Simulation summary

Formula  Symmetry  Case  Functional  Result
Nb2MoAu2  I4/mmm  -  DFT (PBEsol)  DOS near E_F (about ±0.2 eV) 0.545 states/eV per atom; G_H 73.48 GPa; polycrystalline Young's modulus (Hill) 197.9 GPa; C11 297.4 GPa; C12 187.4 GPa; C13 165.0 GPa
La2AlSi  Amm2  -4.5% biaxial strain in the (010) plane  r2SCAN meta-GGA  DOS near E_F (about ±0.2 eV) 0.634 states/eV per atom; elastic strain energy 37.95 meV atom⁻¹; mean in-plane normal stress in the tension-positive convention -5.085 GPa
iridium palladium germanide (IrPdGe)  #129  +2% biaxial strain in the (100) plane  DFT-LDA  DOS near E_F (about ±0.2 eV) 0.645 states/eV per atom
Zr-W-Au compound Zr₂WAu  #123  -  DFT (PBEsol)  DOS near E_F (about ±0.2 eV) 0.765 states/eV per atom; mean carrier speed at the Fermi energy 4.233 10⁵ m/s; G_H 49.26 GPa; polycrystalline Young's modulus (Hill) 134.0 GPa; C11 239.2 GPa; C12 134.8 GPa
Zr-Mo-Cu compound Zr₅MoCu₂  #139  -  vdW-DF-C09  DOS near E_F (about ±0.2 eV) 1.183 states/eV per atom
titanium lead selenide (TiPbSe)  #129  on the lattice of TiGeSe  BEEF-vdW  DOS near E_F (about ±0.2 eV) 0.487 states/eV per atom
Mo-Co-Ni compound MoCo₄Ni₃  #139  at 6 GPa  vdW-DF2  DOS near E_F (about ±0.2 eV) 1.058 states/eV per atom; spin polarization P close to the Fermi level -34.13 %; maximum local spin moment 0.811 μB
V-Cr-Ru compound V₄CrRu  #123  -  DFT (PBEsol)  DOS near E_F (about ±0.2 eV) 0.593 states/eV per atom
yttrium scandium selenide (YSc₂Se₃)  #164  on the lattice of YSc2S3  DFT (PBEsol)  DOS near E_F (about ±0.2 eV) 0.443 states/eV per atom
Mg-Pt-Pd-Zn compound Mg₄Pt₂PdZn  #166  -  DFT (PBEsol)  DOS near E_F (about ±0.2 eV) 0.338 states/eV per atom; G_H 31.61 GPa; polycrystalline Young's modulus (Hill) 86.13 GPa; C11 180.6 GPa; C12 77.88 GPa; C13 54.74 GPa
zirconium titanium vanadium germanide (Zr₃TiV₂Ge₄)  #38  -  r2SCAN meta-GGA  DOS near E_F (about ±0.2 eV) 0.547 states/eV per atom
Ga2AlN2P  P3m1  -  M06-SX  DOS near E_F (about ±0.2 eV) 0.027 states/eV per atom
sodium indium arsenide (NaInAs)  #12  -0.5% biaxial strain in the (001) plane  DFT (PBEsol)  DOS near E_F (about ±0.2 eV) 0.096 states/eV per atom; elastic strain energy 0.231 meV atom⁻¹; mean in-plane normal stress in the tension-positive convention -0.257 GPa
Ni-Co compound NiCo₂  #227  on the lattice of RhCo2  DFT-LDA  DOS near E_F (about ±0.2 eV) 1.660 states/eV per atom; spin polarization P close to the Fermi level -77.08 %; maximum local spin moment 1.733 μB
CuCoSe2  P-4m2  on the lattice of MnCoSe2  DFT-LDA  DOS near E_F (about ±0.2 eV) 1.095 states/eV per atom; mean carrier speed at the Fermi energy 2.385 10⁵ m/s; spin polarization P close to the Fermi level -36.15 %; maximum local spin moment 1.629 μB
strontium zirconium tantalum oxide (Sr₂ZrTaO₆)  #225  -1.5% uniaxial strain along [110], other dimensions held  r2SCAN+SOC  DOS near E_F (about ±0.2 eV) 0.193 states/eV per atom